When Ca2Pd4As3 (space group P-62m) is calculated with r2SCAN, the shear modulus is 28 GPa and the Young's modulus is 77 GPa. When OsNbGe (space group F4̄3m, #216) is calculated with r2SCAN, the crystal density is 10.92 g/cc, the E_hull (compound itself excluded from the hull) is 119 meV atom⁻¹, the cohesive energy Ec is 6.30 eV/atom and the electronic density of states at the Fermi level N(EF) is 1.05 per eV per atom. We ran evGW0 on ScSb₃Te₆ (space group R3̄m, #166) and found that its computed bandgap energy is 1.22 eV. When the GaCo₄Mn₃(110) surface (space group Im3̄m, #229) is calculated with RPBE, the energy of nitrogen adsorption with the revised Perdew–Burke–Ernzerhof (RPBE) functional is -1.11 eV. We ran r2SCAN on Pt₇Na₁₆GeH₁₆F₆₄ (space group C2/m, #12) and found that its magnetization M is 0.00 μB per atom. We ran r2SCAN on CdMg₂O₃ (space group P3̄m1, #164) and found that its crystal elongation from the Wulff construction is 1.021, its flatness of the minimum-surface-energy crystal shape is 1, its Wulff area fraction of the main facet family is 100 %, its weighted surface energy of the Wulff shape is 0.89 J/m², its formation energy of a 5 nm nanoparticle is -2.277 eV/atom and its sphericity of the equilibrium crystal shape is 0.81. We ran r2SCAN on Mn₄Zr₃Si₄ (space group Immm, #71) (ISPIN = 1) and found that its atomic volume is 14.5 Å³/atom. We ran r2SCAN on TiPt6Ga (space group P4/mmm) and found that its K0 is 246 GPa. When Bi₃YS₆ (space group P2₁/m, #11) is calculated with r2SCAN+rVV10, the computed bandgap energy is 1.41 eV. When O vacancy in beta-MgMoO4 (space group C2/m) is calculated with r2SCAN, against HSE06's band edges, the oxygen-vacancy donor ionization energy (EC − ED) is 1.81 eV and the depth ΔE of the deepest defect level from the closer of Ec and Ev is 2.50 eV. When CrVGeC (space group P3̄m1, #164) (ISPIN = 1) is calculated with r2SCAN, the crystal density is 6.85 g/cc, the cohesive energy Ec is 5.14 eV/atom and the electronic density of states at the Fermi level N(EF) is 0.812 per eV per atom. We ran r2SCAN on the cubic TaScPb₂O₆(110) surface (space group Fm3̄m, #225) and found that its surface formation energy is 1.06 J/m².